Simulation summary

[r²SCAN with HSE06 band edges] BaZnO2 (P3121), Ba on Zn's site, in the growth that favours it most: formation energy with Fermi level in mid gap = 2.38 eV
[DFT (r2SCAN)] Cu2 Ni1 Pd3 (Cmmm, orthorhombic): mean Bader charge (Ni) = 0.39 e, mean Bader charge (Pd) = -0.29 e, mean Bader charge (Cu) = 0.24 e
[r²SCAN with HSE06 band edges] WN on β-Ga2O3(010) (remark: this method failed its lab check): electron barrier = 0.48 eV
[DFT (r2SCAN)] La1 Ni2 Pt1 (R-3m, rhombohedral): field gradient Vzz (La) = -7.38 ×10²¹ V/m², quadrupole coupling size (La) = 36.8 MHz, highest NQR line (La) = 7.88 MHz
[r²SCAN+rVV10] Au1 Ir1 Te2 (R-3m, rhombohedral): field gradient Vzz (Au) = -44.5 ×10²¹ V/m², field gradient's asymmetry (Au) = 0.00, quadrupole coupling size (Au) = 588 MHz, highest NQR line (Au) = 294 MHz, field gradient Vzz (Ir) = 16.3 ×10²¹ V/m², field gradient's asymmetry (Ir) = 0.00
[HSE06 with spin–orbit coupling] InAlN (18.75% In)/AlGaN (25% Al) heterojunction, pseudomorphic on GaN(10−10) (remark: this method failed a lab check: barrier for holes): hole barrier from the first layer into the second = -0.222 eV
[r²SCAN+rVV10 shifted to the HSE06 gap] F1 S2 Sb1 Sr1 (P4/nmm, tetragonal): refractive index at 589 nm = 2.25
[DFT (r2SCAN)] Mg6 Pt2 Rh1 (P-3m1, trigonal): field gradient Vzz (Pt) = -3.14 ×10²¹ V/m², field gradient's asymmetry (Pt) = 0.00
[DFT (r2SCAN)] PdSb2 on top of 3C-SiC(001): interface energy = 1.26 J/m²
[DFT (r2SCAN)] Ca1 Mg2 Sr2 (P21/m, monoclinic): plasma frequency = 2.36 eV, rms Fermi velocity = 3.42 ×10⁵ m/s, resistivity times mean free path = 34.0 ×10⁻¹⁶ Ω m², lowest plasma frequency = 1.94 eV, highest plasma frequency = 2.61 eV, resistivity times mean free path along best axis = 27.1 ×10⁻¹⁶ Ω m²
[r²SCAN+rVV10 shifted to the HSE06 gap] Au1 Cs1 Pu1 Se3 (Cmcm, orthorhombic): direct absorption at 589 nm = 15 per μm
[r²SCAN with spin–orbit coupling] ScTiCo2 (P4/mmm): orbital moments (spins along c, Sc) = -0.009 μB, orbital moments (spins along c, Ti) = -0.016 μB, orbital moments (spins along a, Sc) = -0.008 μB, orbital moments (spins along a, Ti) = -0.017 μB
[r²SCAN+U] Dy1 O3 V1 (P21/c, monoclinic): elastic constant (C46) = 2.1 GPa
[DFT (r2SCAN)] Au1 Cu1 Sc2 (P4/mmm, tetragonal): field gradient Vzz (Au) = 8.56 ×10²¹ V/m², field gradient's asymmetry (Au) = 0.00, quadrupole coupling size (Au) = 113 MHz, highest NQR line (Au) = 56.6 MHz
[HSE06 with spin–orbit coupling] Hf1 S5 Sr2 Zn1 (Cmc21, orthorhombic), holes: Seebeck coefficient at 300 K (doping 1e+21 per cm³) = 46 μV/K
[DFT (r2SCAN)] Ag1 B1 Hg2 S4 (Pmn21, orthorhombic): rms displacement at 298 K (Ag, a) = 0.185 Å, rms displacement at 298 K (Ag, b) = 0.208 Å, rms displacement at 298 K (Ag, c) = 0.153 Å, rms displacement at 298 K (Hg, a) = 0.178 Å, rms displacement at 298 K (Hg, b) = 0.185 Å, rms displacement at 298 K (Hg, c) = 0.160 Å
[DFT (r2SCAN)] Na4Li5(BO3)3 (C2/c), at 300 K: lattice thermal conductivity (c) = 1.8 W/(m K)
[r²SCAN with spin–orbit coupling] Ca2 Fe1 Pt2 (Immm, orthorhombic): orbital moments (spins along c, Fe) = 0.017 μB, orbital moments (spins along a, Fe) = 0.047 μB
[r²SCAN with spin–orbit coupling] Fe2 Nb2 Y1 (I4/mmm, tetragonal): magnetic anisotropy constant = 0.15 MJ/m³, magnetic anisotropy energy = 0.042 meV per magnetic atom
[r²SCAN+rVV10] Na2 Po5 (C2/m, monoclinic): daylight through a 10 nm film = 29 %
[DFT (r2SCAN)] Nb2PtAu (Cmmm): field gradient Vzz (Pt) = -13.7 ×10²¹ V/m², field gradient's asymmetry (Pt) = 0.15
[r²SCAN with HSE06 band edges] Ba1 Hf1 N2 (P4/nmm, tetragonal), hafnium self-interstitial (Hf_i), at the chemical potential limit most favorable to the defect (remark: further charges may be stable): formation energy with Fermi level at valence band top (charge +3) = -1.57 eV, formation energy with Fermi level at valence band top (charge +2) = 0.66 eV
[HSE06 with spin–orbit coupling] Ca4 Cu3 P5 Zn2 (P63/mmc, hexagonal), electrons: highest power factor over relaxation time (with a coefficient of at least 100 microvolt per K, 300 K) = 13 ×10¹⁰ W/(m K² s)
[r²SCAN+rVV10] Imma Zn2SnO4(001) [spinel (100)]/Cmcm CaPtO3(011) junction: interface dipole = -1.39 eV
[DFT (r2SCAN)] Au1 Rh4 Ti3 (P4/mmm, tetragonal), 197Au Mössbauer spectrum: quadrupole splitting (Au) = -0.29 mm/s, field gradient Vzz (Au) = -2.78 ×10²¹ V/m², field gradient's asymmetry (Au) = 0.00
[hybrid DFT (HSE06)] Cl9 Cs3 Na1 V2 (C2/m, monoclinic): theoretical band gap = 0.54 eV
[r²SCAN with spin–orbit coupling] Ni10 Sc1 Sr1 (Pmmm, orthorhombic): orbital moments (spins along a, Sr) = -0.002 μB, orbital moments (spins along a, Sc) = -0.006 μB, orbital moments (spins along b, Sr) = -0.001 μB
[r²SCAN with spin–orbit coupling] FeIr2 (I4/mmm): magnetic anisotropy constant = 4.71 MJ/m³, magnetic anisotropy energy = 1.2 meV per magnetic atom
[r²SCAN+rVV10 shifted to the HSE06 gap] Te2 W1 (P-6m2, hexagonal): onset of direct absorption at 10 per μm = 1.96 eV
[DFT (r2SCAN)] La2AuZn3Ge4 (P-4m2): quadrupole coupling size (Au) = 136 MHz, highest NQR line (Au) = 67.8 MHz
[r²SCAN with spin–orbit coupling] Co10 Cr1 Fe4 Ge5 (R-3m, rhombohedral): orbital moments (spins along c, Cr) = -0.011 μB, orbital moments (spins along a, Cr) = -0.007 μB
[DFT (r2SCAN)] Ir1 Sn4 (P3121, trigonal): field gradient Vzz (Ir) = 4.16 ×10²¹ V/m², field gradient's asymmetry (Ir) = 0.50, quadrupole coupling size (Ir) = 82.1 MHz, highest NQR line (Ir) = 42.7 MHz